Task: estimate the transition-state theory on rev-vdW-DF2//r2SCAN+rVV10 result for the reaction O-H* + HfCl4 → O-HfCl3* + HCl at a full inhibitor layer of (dimethylamino)trimethylsilane (bound by SiMe3(NMe2) → SiC3H9* + C2H6N*; 0.7 per nm²) on dried amorphous SiO2, with strained, exposed Si and 1.4 free OH per nm² (1.45 nm² cell, gas at 10 Pa) (remark: not checked against measurements; one patch of a glass that a learned potential made; the slab has a lower form; with estimated vibrations).
Answer: log10 of the net turnover frequency in s⁻¹ at 150 °C, neglecting competing reactions 2.7, log10 of the net turnover frequency in s⁻¹ at 250 °C, neglecting competing reactions 2.0 and log10 of the net turnover frequency in s⁻¹ at 350 °C, neglecting competing reactions 1.7